Simulation summary

Crystal	Case	Method	Remark	Quadrupole coupling C_Q of ⁶⁷Zn [MHz]	Field-gradient asymmetry η
amorphous GaZnO_x (Ga/Zn = 1/5)	Zn atom (bonded to 4 O; 2.43 Å from the defect) at interstitial H (charge -1; as a hydroxyl; nearest metals Zn at 2.4 Å, Zn at 2.6 Å, Zn at 2.7 Å, Zn at 2.7 Å and Zn at 2.7 Å)	r2SCAN	such values missed their lab check; a learned potential made the glass; metals trap two of the electrons, and in HSE06 such forms are almost never as stable as charge +1; includes a lasting rearrangement of the glass	-18.7	0.74
amorphous GaZnO_x (Ga/Zn = 1/2)	Zn atom (bonded to 4 O; 3.82 Å from the defect) at an O vacancy holding one H (charge +1; as H on metal; the missing O was bonded to 2 Ga and 1 Zn; nearest metals Zn at 1.9 Å, Ga at 2.0 Å, Ga at 2.4 Å, Zn at 3.2 Å and Ga at 3.3 Å)	r2SCAN	such values missed their lab check; a learned potential made the glass	29.0	0.78